DFT results

## Ga2FeMn (P4/mmm, no. 123)
r2SCAN results
shear modulus: 64 GPa
Young's modulus: 164 GPa

## SnBiO2Cl (Cmcm, no. 63)
r²SCAN+rVV10 results
shear modulus: 29 GPa
Young's modulus: 74 GPa

## SnZnDy (P63/mmc, no. 194)
r²SCAN+rVV10 results
shear modulus: 52 GPa
Young's modulus: 127 GPa

## InRbTe (P63mc, no. 186)
r²SCAN+rVV10 results
shear modulus: 8 GPa
Young's modulus: 20 GPa

## Zn3MgS4 (P-43m, no. 215)
r²SCAN+rVV10 results
shear modulus: 30 GPa
Young's modulus: 79 GPa

## Mo3Zn2Ag2O12 (P1, no. 1)
r²SCAN+U results
shear modulus: 21 GPa
Young's modulus: 57 GPa

## ZnNi3La3 (Cmcm, no. 63)
r²SCAN+rVV10 results
shear modulus: 9 GPa
Young's modulus: 25 GPa

## niobium hemicarbide (Nb2C) (Pnma, no. 62)
r²SCAN+rVV10 results
shear modulus: 129 GPa
Young's modulus: 328 GPa

## Cu2Pt3 (R-3m, no. 166)
r2SCAN results
shear modulus: 78 GPa
Young's modulus: 209 GPa

## In3ScS6 (Pm, no. 6)
r²SCAN+rVV10 results
shear modulus: 18 GPa
Young's modulus: 47 GPa

## CaMnF5 (C2/c)
r²SCAN+U results
shear modulus: 26 GPa
Young's modulus: 69 GPa

## FeCo4Ga (C2/m)
r2SCAN results
shear modulus: 86 GPa
Young's modulus: 223 GPa